Computed values

hydroxylated monoclinic HfO2(-111) surface (2.3 terminal OH/nm², 2.3 bridging OH/nm²), Si atom (in C5H12CuSi; bonded to 4 C) of the adsorbed product of the step O-H* + Cu(hfac)(vtms) → O-Cu(vtms)* + Hhfac (vtms = vinyltrimethylsilane), θ = 0.76 nm⁻² / HSE06 ΔSCF on r2SCAN+rVV10 geometries (remark: not checked against measurements; the product may have lower forms) / core-level Si 2p3/2 binding-energy shift (relative to Si bonded to 4 C in gaseous Cu(hfac)(vtms)): -0.56 eV